Computed values

ScAgAs2, (101) film, roughly 11 angstroms thick, using the ordered phase's crystallographic axes, outermost silver atoms replaced by cadmium
functional: DFT (LDA)
workfunction: 3.6 eV

Y2C2Se in P-1, B substituting for C (site 2 of 2), 1 in 12
functional: DFT-PBEsol
substitution energy: 0.5 eV

Cs2RbNbOF5 in I4mm, Ta substituting for Nb, 1 in 4
functional: PET-OMat-S (machine-learned potential)
substitution energy: -0.3 eV

rhombohedral Lu2ScAlO6 in R3, no. 146, neutral O self-interstitial, 40-atom supercell
functional: DFT-r2SCAN
max. displacement of host atoms: 0.203 Å

rhombohedral MgSnF6 (magnesium hexafluorostannate) in R-3, no. 148, (11-20) slab, film thickness 10.6 Å
functional: DFT-r2SCAN
EA: 4.2 eV

monoclinic TiV2NbO8 in Pm, no. 6
functional: optB88-vdW
ΔEf: -2.8 eV atom⁻¹

In2Ga2Al3As7 in Cm, Mg substituting for Al (site 3 of 3), 1 in 9
functional: DFT-r2SCAN
substitution energy: 0.6 eV

(11-20)-oriented rhombohedral SrIrZn2 surface in R-3m, no. 166, film thickness 6.4 Å
functional: DFT-PBEsol
remark: doubtful: the cell's symmetry or starting geometry may have kept it from a lower structure
γ_surf: 1.2 J m⁻²

tetragonal Nb4VGe3 in I4/mcm, no. 140
functional: DFT-HSE06
calculated Eg: 0.0 eV

tetragonal ScNbPd6 in P4/mmm, no. 123, Pd-site Pt (next to 4 Nb and 8 Pd), on 1 of 24 sublattice sites
functional: r²SCAN+rVV10
substitution energy: -0.5 eV

cubic Hf2C in Fd-3m, no. 227
functional: BLYP
density of electronic states g(E) within roughly 0.4 eV on either side of the Fermi level: 0.405 states/eV per atom

Zr5Ir3 in P63/mcm, Ni substituting for Ir, 1 in 12
functional: DFT-HSE06
density of electronic states g(E) within roughly 0.4 eV on either side of the Fermi level: 0.724 states/eV per atom

hexagonal MgO (magnesium monoxide) in P6_3mc, no. 186, (10-10) slab, film thickness 11.3 Å
functional: BEEF-vdW
ionization potential: 5.1 eV
measured: MgO (Fm-3m): ionisation energy 9.1 eV (UPS)

monoclinic Ag2CdSiSeTe3 in Cm, no. 8, neutral Te-on-Se antisite defect, 32-atom cell, μi = μi(pure element)
functional: DFT-PBEsol
ΔEf: 0.4 eV

(110)-oriented tetragonal Sc3Ni2Ga surface in P4/mmm, no. 123, film thickness 9.0 Å
functional: DFT-HSE06
remark: doubtful: it includes the strain energy of another functional's geometry
γ_surf: 1.3 J m⁻²

monoclinic Rb2Sr4Bi2O9F in Cm, no. 8, distant dopant pair
functional: DFT-PBEsol
remark: doubtful: the cells may differ in a second way, such as a distortion that only some of them made, so their differences needn't come from the stated change
E_int of the pair (< 0 for attraction): -1.468 eV

tetragonal La2Pd5Ge2 in P4/mmm, no. 123, neutral La vacancy defect (12-fold site), 36-atom cell, μi = μi(pure element)
functional: rev-vdW-DF2
remark: doubtful: it includes the strain energy of another functional's geometry
ΔEf: 4.2 eV

monoclinic Sc6O4N in C2, no. 5
functional: DFT-HSE06
mean atomic volume: 12 Å³/atom

(10-11)-oriented rhombohedral V4Cr surface in R-3m, no. 166, film thickness 6.9 Å
functional: DFT-HSE06
workfunction: 3.7 eV

cubic RaCaScSbO6 in F-43m, no. 216
functional: DFT-r2SCAN
remark: doubtful: the cell and its end members may not have kept one structure
E_mix (ref. Ra2ScSbO6 and Ca2ScSbO6, both Fm-3m): 25.34 meV/atom

(110)-oriented cubic KVCl6 surface in F-43m, no. 216, film thickness 10.2 Å
functional: DFT (LDA)
ionization potential: 7.3 eV

CdHgTe2 in P3m1
functional: DFT-HSE06
calculated Eg: 0.6 eV

tetragonal W4Rh5Zn in P4/mmm, no. 123
functional: DFT-PBEsol
density of electronic states g(E) within roughly 0.2 eV on either side of the Fermi level: 0.467 states/eV per atom

(110)-oriented cubic Ba2SrSeO6 surface in Fm-3m, no. 225, film thickness 5.9 Å
functional: r²SCAN+SOC
remark: doubtful: it includes the strain energy of another functional's geometry
γ_surf: 1.1 J m⁻²

orthorhombic Co2Ru4Ge2Si in Amm2, no. 38
functional: optPBE-vdW
density of electronic states g(E) within roughly 0.4 eV on either side of the Fermi level: 1.143 states/eV per atom
near-EF spin polarization: -30.96 %
largest atomic spin magnetic moment: 1.532 μB

Ba2Mg2Ga in C2/c, neutral Ga-on-Mg antisite, 40-atom cell
functional: DFT-r2SCAN
density of electronic states g(E) within roughly 0.4 eV on either side of the Fermi level: 0.604 states/eV per atom

monoclinic ZrVS4 in Pc, no. 7, S-site Bi (site 3 of 4), on 1 of 16 sublattice sites
functional: DFT-PBEsol
density of electronic states g(E) within roughly 0.4 eV on either side of the Fermi level: 0.457 states/eV per atom
near-EF spin polarization: 39.97 %
total magnetic moment per cell: 6.787 μB
largest atomic spin magnetic moment: 1.569 μB

Ti4VN4 in I4/m, Nb substituting for V, 1 in 4
functional: DFT-r2SCAN
remark: doubtful: it includes the strain energy of another functional's geometry
substitution energy: 0.1 eV

Y4Zn3In in R-3m, Al substituting for In, 1 in 4
functional: PET-OMAD-S (machine-learned potential)
substitution energy: 0.2 eV

(001)-oriented monoclinic KScTi2O6 surface in C2/c, no. 15, film thickness 11.7 Å
functional: DFT-PBEsol
ionization potential: 6.0 eV

δ-hafnium(III) nitride
functional: DFT-r2SCAN
Poisson's ratio (Voigt–Reuss–Hill average): 0.256
polycrystalline longitudinal elastic wave velocity vl: 6.041 km/s
shear sound speed (polycrystalline): 3.458 km/s
elastic Debye temperature θD: 505.5 K
measured: Poisson's ratio 0.25 (cubic), Debye temperature 421 K (calorimetric)

Mg2TaN3 in Cmc21, (100) surface, 5.1 Å film
functional: rev-vdW-DF2
ionization potential: 4.7 eV